Simulation summary

PBEsol gives Pd2CuSn4 (space group R-3m) (+3.6% shear strain between [0001] and [1-100]) a D(E) averaged from about 0.2 eV below to about 0.2 eV above EF of 0.368 states/eV per atom, an energy relative to the unstrained structure of 3.204 meV per atom and a shear stress τ of 1.410 GPa.

PET-MAD-S 1.6 (machine-learned potential) predicts that In2Ga4AlAsSb6 (space group Cm) has an enthalpy of formation of -0.26 eV atom⁻¹.